First-principles data

MS2 predicts that LuNi2Si2 in I4/mmm, tetragonal has a mean density of states in a window of roughly ±0.2 eV centred on EF of 0.613 states/eV per atom.
LDA+SOC predicts that GaSnC2 in R-3m, rhombohedral (pressurized to 7.5 GPa) has a mean density of states in a window of roughly ±0.2 eV centred on EF of 0.431 states/eV per atom and a mean Fermi velocity ⟨vF⟩ of 6.450 10⁵ m/s.
DFT (LDA) gives AlZrGeN in P-6m2, hexagonal (pressurized to 1.5 GPa) (remark: doubtful) a mean density of states in a window of roughly ±0.2 eV centred on EF of 0.275 states/eV per atom.
DFT (LDA) predicts that FePtB2 in Amm2 (on the lattice of FeNiB2) has a mean density of states in a window of roughly ±0.2 eV centred on EF of 0.512 states/eV per atom, a mean Fermi velocity ⟨vF⟩ of 2.748 10⁵ m/s, a spin polarization near EF of -12.55 % and a maximum spin magnetic moment on a single atom of 0.151 μ_B.
WC gives γ-TiH in P42/mmc (+2.4% biaxial strain in the (001) plane, other dimensions held) a mean density of states in a window of roughly ±0.2 eV centred on EF of 0.594 states/eV per atom, a mean Fermi velocity ⟨vF⟩ of 2.399 10⁵ m/s, a ΔE vs. the undeformed cell of 9.739 meV per atom and a half-trace of the in-plane stress tensor (compression negative) of 6.293 GPa.
DFT-r2SCAN predicts that HfTiNbN3 in P3m1, trigonal has a mean density of states in a window of roughly ±0.2 eV centred on EF of 0.397 states/eV per atom.
DFT-PBE gives a two-dimensional structure of Ta3Se5S (lattice parameters set to Mo3Se5S values) a mean density of states in a window of roughly ±0.2 eV centred on EF of 0.858 states/eV per atom.
PW91 predicts that AuInSn in Cm, monoclinic ((001) in-plane biaxial strain of +3%, no out-of-plane cell relaxation) has a mean density of states in a window of roughly ±0.2 eV centred on EF of 0.344 states/eV per atom.
SCAN predicts that In2Pb in Fd-3m, cubic has a mean density of states in a window of roughly ±0.2 eV centred on EF of 0.481 states/eV per atom.
revPBE predicts that Pb2CGe in P3m1, trigonal (remark: doubtful) has a mean density of states in a window of roughly ±0.2 eV centred on EF of 0.306 states/eV per atom.
WC predicts that TiW in Cmmm, orthorhombic ((010) plane strained biaxially by +1.6%) has a mean density of states in a window of roughly ±0.2 eV centred on EF of 1.459 states/eV per atom and a mean Fermi velocity ⟨vF⟩ of 3.843 10⁵ m/s.
r²SCAN+rVV10 predicts that Mn3Te4 in R-3m (on the lattice of Pt3Te4) has a mean density of states in a window of roughly ±0.2 eV centred on EF of 0.568 states/eV per atom, a spin polarization near EF of 25.06 % and a maximum spin magnetic moment on a single atom of 3.739 μ_B.